{"formula": "Hf2Zr2C", "sg": "P4/mmm", "case": "1 + 1 superlattice", "xc": "vdW-DF-cx", "remark": "doubtful: it includes the strain energy of another functional's geometry", "energy of formation [eV per atom]": -0.29}
{"formula": "Pb2Bi2S5", "case": "2D form", "xc": "r2SCAN", "electron affinity [eV]": 5.13}
{"formula": "SnSiC", "sg": "I-4m2", "xc": "PBEsol", "remark": "doubtful: it relaxed to a cell whose proportions differ from the given one's by over 8%", "energy of formation [eV per atom]": 0.60}
{"formula": "Ta6AgAu", "sg": "P4/mmm", "case": "SL with (m, n) = (1, 1)", "xc": "rSCAN", "density of states within about 0.4 eV of the Fermi level [states/eV per atom]": 0.849}
{"formula": "V2Rh", "sg": "C2/m", "xc": "r²SCAN+SOC", "density of states within about 0.4 eV of the Fermi level [states/eV per atom]": 0.972}
{"formula": "K2ZrTiO6", "sg": "P2/m", "case": "SL with (m, n) = (2, 2)", "xc": "PBEsol", "remark": "doubtful", "hole mass (harmonic mean over directions) [m_e]": 3.822}
{"formula": "MgZnC2N4", "sg": "R-3m", "case": "SL with (m, n) = (1, 1)", "xc": "r2SCAN", "mean electron mass [electron masses]": 0.84}
{"formula": "Mo2SiP", "sg": "Pmc21", "case": "1 + 1 superlattice", "xc": "PBEsol", "remark": "doubtful: the average over energy may be far from the value at the Fermi level itself, and can even change the other way", "density of states within about 0.4 eV of the Fermi level [states/eV per atom]": 0.522}
{"formula": "SrNi2Ge", "sg": "Pmmn", "xc": "r2SCAN", "volume [Å³ per atom]": 19.1}
{"formula": "RuPtCoNi2Al3", "sg": "R3m", "case": "SL with (m, n) = (2, 2)", "xc": "PBEsol", "net moment [μB per atom]": 0.23}
{"formula": "MgCdScN", "sg": "P2/c", "case": "SL with (m, n) = (2, 2)", "xc": "PBEsol", "density of states within about 0.4 eV of the Fermi level [states/eV per atom]": 0.691}
{"formula": "Ti2PdIrSiGe", "sg": "Pm", "case": "SL with (m, n) = (1, 1)", "xc": "HSE06", "calculated band gap [eV]": 0.00}